| crystal | symmetry | case | theory | result |
|---|---|---|---|---|
| Mg₂Ir₅ZnB₂ | P4/mbm | - | DFT-r2SCAN | a 9.386 Å; unit-cell edge length c 2.923 Å |
| Li₄HF₃ | Pm3̄m | O dopant on a F site (OF), substitution level 1/12 | DFT-PBEsol | a 4.010 Å; average distance from the dopant site to its 6 nearest neighbors 1.950 Å; volumetric strain based on volume per atom 0.429 % |
| BaCaO₂ | P6̄m2 | - | DFT-r2SCAN | a 3.544 Å; unit-cell edge length c 6.275 Å; density ρ 5.094 g cm⁻³; nearest-neighbor distance averaged over all atoms 2.538 Å; mean bond length at the Ca site for 6-fold coordination 2.494 Å |
| HfRhPtAl | I4̄m2 | Si dopant on an Al site (SiAl), substitution level 1/8 | DFT-r2SCAN | a 4.114 Å; unit-cell edge length c 7.424 Å; average distance from the dopant site to its 12 nearest neighbors 2.814 Å; volumetric strain based on volume per atom -0.204 % |